crystal & functional & remark & dissociation energy D_0 [eV] \\
\hline
the gas-phase dissociation FeCpMe(CO)⁺ → FeCp(CO)⁺ + CH3 & ωB97M-V//ωB97X-D3(BJ) & not checked against measurements; a ground state's spin is unsure & 1.67 \\
the gas-phase dissociation AsPhCl2⁺ → AsCl2⁺ + Ph & ωB97M-V//ωB97X-D3(BJ) & not checked against measurements & 2.64 \\